stepped Ru(10-15) with one Ru atom at a depth of 2.3 Å replaced by As / BEEF-vdW on rescaled rev-vdW-DF2 geometries (remark: the same calculation in rev-vdW-DF2 missed its lab check on pure metals) / energy change on replacing one ruthenium atom with arsenic drawn from gaseous AsH3 less 3/2 H2, the removed atom going to solid ruthenium -0.32 eV / segregation energy relative to the equivalent site 3.9 Å below the surface (negative if this site is favored) -0.36 eV
O in place of one Al atom 2.1 Å below the Al/Co-terminated CoAl(110) surface, O relaxes off the site / RPBE on rescaled rev-vdW-DF2 geometries (remark: the same calculation in rev-vdW-DF2 missed its lab check on pure metals) / O_Al defect formation energy with chemical potentials from gas-phase H2O minus H2 for O and the elemental solid for Al 4.09 eV / segregation energy relative to the equivalent site 4.1 Å below the surface (negative if this site is favored) -0.64 eV
one W atom replacing one Si atom 0.5 Å under the Si-terminated (112) face of MoSi2 in its tetragonal form / rev-vdW-DF2 (remark: this method missed its lab check on pure metals; metastable, as a structure with a displaced host atom lies lower) / formation energy of substitutional W on the Si site (referenced to the elemental solids) 2.45 eV / segregation energy relative to the equivalent site 4.4 Å below the surface (negative if this site is favored) -0.02 eV
Ni in place of one Al atom 4.3 Å below the Al/Rh-terminated RhAl(110) surface / BEEF-vdW on rescaled rev-vdW-DF2 geometries (remark: the same calculation in rev-vdW-DF2 missed its lab check on pure metals) / Ni-for-Al replacement energy (reference states: ferromagnetic solid for Ni, elemental solid for Al) 2.08 eV
substitutional Sn at the Si site 2.5 Å below the Ni/Si-terminated NiSi(111) surface, indexed with b < a < c / RPBE on rescaled rev-vdW-DF2 geometries (remark: the same calculation in rev-vdW-DF2 missed its lab check on pure metals) / substitution energy referenced to solid α-Sn and solid Si 1.23 eV / segregation energy relative to the equivalent site 4.9 Å below the surface (negative if this site is favored) -0.04 eV
Cu(100) with one top-layer Cu atom replaced by Ge / RPBE on rescaled rev-vdW-DF2 geometries (remark: the same calculation in rev-vdW-DF2 missed its lab check on pure metals) / formation energy of substitutional Ge on the Cu site (referenced to the elemental solids) -0.47 eV / segregation energy relative to the equivalent site 5.4 Å below the surface (negative if this site is favored) -0.48 eV
one zinc atom incorporated on the silicon sublattice of ScSi at 0.4 Å below the scandium-terminated (010) face, axes c < a < b / BEEF-vdW on rescaled rev-vdW-DF2 geometries (remark: the same calculation in rev-vdW-DF2 missed its lab check on pure metals) / formation energy of substitutional Zn on the Si site (referenced to the elemental solids) 0.78 eV
single Ga dopant replacing a host atom 3.8 Å under the Ir(100) surface / r2SCAN+rVV10 on rescaled rev-vdW-DF2 geometries (remark: the same calculation in rev-vdW-DF2 missed its lab check on pure metals; the real surface reconstructs, unlike this one) / energy change on replacing one iridium atom with gallium drawn from gaseous GaH3 less 3/2 H2, the removed atom going to solid iridium -1.93 eV
one sulfur atom replacing aluminum in the outermost plane of the aluminum-terminated (110) face of gamma-TiAl, indices given with respect to the four-atom unit cell / BEEF-vdW on rescaled rev-vdW-DF2 geometries (remark: the same calculation in rev-vdW-DF2 missed its lab check on pure metals) / S_Al defect formation energy with chemical potentials from gas-phase H2S minus H2 for S and the elemental solid for Al -1.33 eV / segregation energy relative to the equivalent site 5.5 Å below the surface (negative if this site is favored) -1.86 eV
B in place of one Al atom 4.7 Å below the Al-terminated θ-CuAl2(001) surface, B relaxes off the site / RPBE on rescaled rev-vdW-DF2 geometries (remark: the same calculation in rev-vdW-DF2 missed its lab check on pure metals; run without spin, though it may be magnetic) / energy change on replacing one aluminum atom with boron drawn from gaseous BH3 less 3/2 H2, the removed atom going to solid aluminum 1.09 eV
Ga substituting for one Mo atom in the outermost plane of stepped Mo(321) / r2SCAN+rVV10 on rescaled rev-vdW-DF2 geometries (remark: the same calculation in rev-vdW-DF2 missed its lab check on pure metals) / energy change on replacing one molybdenum atom with gallium drawn from gaseous GaH3 less 3/2 H2, the removed atom going to solid molybdenum -3.26 eV / segregation energy relative to the equivalent site 4.0 Å below the surface (negative if this site is favored) -1.59 eV
ferromagnetic Ni(111) with one Ni atom at a depth of 4.0 Å replaced by Ru / r2SCAN+rVV10 on rescaled rev-vdW-DF2 geometries (remark: the same calculation in rev-vdW-DF2 missed its lab check on pure metals) / ΔE for host + Ru(s) → host with Ru replacing one Ni + Ni(s, ferromagnetic) 0.47 eV
single Zr dopant replacing a host atom 2.2 Å under the Rh(111) surface / r2SCAN+rVV10 on rescaled rev-vdW-DF2 geometries (remark: the same calculation in rev-vdW-DF2 missed its lab check on pure metals; the slab may have a lower magnetic state) / formation energy of substitutional Zr on the Rh site (referenced to the elemental solids) -2.86 eV / segregation energy relative to the equivalent site 4.3 Å below the surface (negative if this site is favored) -0.63 eV
substitutional Ga on one Si site 1.9 Å below the Si-terminated NbSi2(10-12) surface / BEEF-vdW on rescaled rev-vdW-DF2 geometries (remark: the same calculation in rev-vdW-DF2 missed its lab check on pure metals) / energy change on replacing one silicon atom with gallium drawn from gaseous GaH3 less 3/2 H2, the removed atom going to solid silicon -0.53 eV / segregation energy relative to the equivalent site 4.1 Å below the surface (negative if this site is favored) 0.20 eV
one zinc atom incorporated on the molybdenum sublattice of Mo3Si at 1.5 Å below the silicon-terminated (110) face, Zn displaced from the lattice site after relaxation / rev-vdW-DF2 (remark: this method missed its lab check on pure metals) / formation energy of substitutional Zn on the Mo site (referenced to the elemental solids) 1.00 eV / segregation energy relative to the equivalent site 4.1 Å below the surface (negative if this site is favored) -0.67 eV
one antimony atom incorporated on the iridium sublattice of IrSi at 3.5 Å below the silicon-terminated (011) face, indexed with b < a < c / RPBE on rescaled rev-vdW-DF2 geometries (remark: the same calculation in rev-vdW-DF2 missed its lab check on pure metals; a whole plane shifted sideways, so it may depend on the slab's size; metastable, as a structure with a displaced host atom lies lower) / energy change on replacing one iridium atom with antimony drawn from gaseous SbH3 less 3/2 H2, the removed atom going to solid iridium 1.74 eV
Al/Ni-terminated NiAl(110) with one Al atom 2.1 Å below the surface replaced by Cl / rev-vdW-DF2 (remark: this method missed its lab check on pure metals) / E_sub (Cl from HCl(g) − ½H2(g), Al to Al(s)) 4.05 eV / segregation energy relative to the equivalent site 4.2 Å below the surface (negative if this site is favored) -0.17 eV
substitutional P at the Sc site 2.6 Å below the Al/Sc-terminated Al3Sc(111) surface, P displaced from the lattice site after relaxation / BEEF-vdW on rescaled rev-vdW-DF2 geometries (remark: the same calculation in rev-vdW-DF2 missed its lab check on pure metals) / energy change on replacing one scandium atom with phosphorus drawn from gaseous PH3 less 3/2 H2, the removed atom going to solid scandium 2.01 eV / segregation energy relative to the equivalent site 4.9 Å below the surface (negative if this site is favored) -0.58 eV
substitutional Pt on one Si site 3.0 Å below the Si-terminated NiSi2(111) surface / r2SCAN+rVV10 on rescaled rev-vdW-DF2 geometries (remark: the same calculation in rev-vdW-DF2 missed its lab check on pure metals) / formation energy of substitutional Pt on the Si site (referenced to the elemental solids) -0.35 eV / segregation energy relative to the equivalent site 4.6 Å below the surface (negative if this site is favored) 0.20 eV
substitutional W at the Ti site 0.2 Å below the Si/Ti-terminated Ti5Si3(0001) surface / RPBE on rescaled rev-vdW-DF2 geometries (remark: the same calculation in rev-vdW-DF2 missed its lab check on pure metals) / formation energy of substitutional W on the Ti site (referenced to the elemental solids) 0.98 eV / segregation energy relative to the equivalent site 5.1 Å below the surface (negative if this site is favored) -0.05 eV
substitutional W on one Si site 6.1 Å below the Si-terminated CoSi2(111) surface / r2SCAN+rVV10 on rescaled rev-vdW-DF2 geometries (remark: the same calculation in rev-vdW-DF2 missed its lab check on pure metals; the thin clean slab is slightly more stable with its upper planes slid) / formation energy of substitutional W on the Si site (referenced to the elemental solids) 0.97 eV
one sulfur atom incorporated at the ruthenium lattice site 4.2 Å below the ruthenium/silicon-terminated (110) surface of RuSi with the CsCl-type structure / BEEF-vdW on rescaled rev-vdW-DF2 geometries (remark: the same calculation in rev-vdW-DF2 missed its lab check on pure metals) / S_Ru defect formation energy with chemical potentials from gas-phase H2S minus H2 for S and the elemental solid for Ru 4.38 eV
S in place of one Pt atom 4.0 Å below the Si-terminated PtSi(011) surface, axes b < a < c / RPBE on rescaled rev-vdW-DF2 geometries (remark: the same calculation in rev-vdW-DF2 missed its lab check on pure metals) / S_Pt defect formation energy with chemical potentials from gas-phase H2S minus H2 for S and the elemental solid for Pt 3.32 eV
Nb substituted at the Ti position in non-crystalline TiN, mean across local environments, one per site / r²SCAN (remark: not checked against measurements; a learned potential made the glass) / energy of substitution with Nb and Ti chemical potentials taken from the bulk elements 1.10 eV